First-principles data

Compound & Symmetry & System & Method & Remark & Result \\
\hline
CI3F3Sn & C2/m & - & DFT-LDA & - & calculated band gap 1.50 eV \\
MgVO3 & R-3 & spins alternating (10-10) planes & r²SCAN-L & - & magnetic moment per atom 0.00 μ_B/atom \\
K2IrBr5 & P4/mmm & - & GGA-PBEsol & - & cell volume per atom 32.2 Å3/atom \\
Cu2In2O2SSe & P4mm & - & r²SCAN+D3(BJ) & - & formation enthalpy -0.84 eV atom⁻¹ \\
Li2Se2AsPS2 & Pm & - & GGA-PBEsol & - & cell volume per atom 19.2 Å3/atom \\
Pb2SnCdTe4 & R3m & R3m order with 30% unlike pairs & r²SCAN & - & calculated band gap 0.31 eV \\
AlGaN2 & P21/m & - & vdW-DF-C09 & - & D(E) averaged from about 0.2 eV below to about 0.2 eV above E_F 0.210 states/eV per atom \\
Pb3HgSSe3 & Cm & - & MACE-MPA-0 (machine-learned potential) & without LO-TO splitting & ω_max(Γ) 216 cm⁻¹ \\
Li14Mn2O9 & P-3 & +1% biaxial strain in the (0001) plane & MACE-MPA-0+D3(BJ) (machine-learned potential) & - & cell volume per atom 9.5 Å3/atom \\
Zn2Pb3S3Se2 & R-3m & - & r²SCAN & - & energy at which optical absorption first reaches 10 per micrometre 1.868 eV; reflectance R at λ = 589 nm 44.85 %; n at 589 nm 4.827; Im(ñ) at 589 nm 1.028; n at 193 nm 1.115; Im(ñ) at 193 nm 1.880 \\
BaY2O2 & I4/mmm & - & HSE & - & calculated band gap 0.00 eV \\
TiAl7 & Fm-3m & -1% biaxial strain in the (001) plane & HSE & - & cell volume per atom 15.9 Å3/atom \\
FeZn13 & C2/m & +2.4% biaxial strain in the (001) plane, other dimensions held & GGA-PBEsol & - & D(E) averaged from about 0.4 eV below to about 0.4 eV above E_F 0.294 states/eV per atom; average in-plane stress (tensile positive) 5.067 GPa \\
Ir7Sn & Fm-3m & - & r²SCAN+rVV10 & doubtful: it includes the strain energy of another functional's geometry & formation enthalpy -0.01 eV atom⁻¹ \\
CaVO2 & C2/m & - & sX-LDA & - & magnetic moment per atom 0.00 μ_B/atom \\
RhCu5 & P4/mmm & - & r²SCAN & - & formation enthalpy 0.04 eV atom⁻¹ \\
WTiSSe2Te & P3m1 & - & HSE & - & D(E) averaged from about 0.4 eV below to about 0.4 eV above E_F 0.245 states/eV per atom \\
Zr2TiS4Se2 & P3m1 & +3% uniaxial strain along [11-20], other dimensions held & N12-SX & - & calculated band gap 0.74 eV \\
PdMn & P4/mmm & - & r²SCAN & - & transverse acoustic velocity v_T in polycrystalline form 2.593 km/s; elastic-constant Debye temperature T_D 350.7 K \\
Mo3Co4Ni5 & P4/mmm & -2.25% uniaxial strain along [110] & revTPSS & - & D(E) averaged from about 0.4 eV below to about 0.4 eV above E_F 1.276 states/eV per atom \\
YRu2Cd3 & P6/mmm & at 5 GPa & GGA-PBEsol & - & cell volume per atom 18.7 Å3/atom \\
TaW3SSe7 & Cm & - & rev-vdW-DF2 & - & cell volume per atom 20.6 Å3/atom \\
Sc3Ag3VS8 & R-3m & - & HISS & - & calculated band gap 0.00 eV \\
Ba2OHI & P-1 & P-1 order with 43% unlike pairs & HSE & - & calculated band gap 4.22 eV \\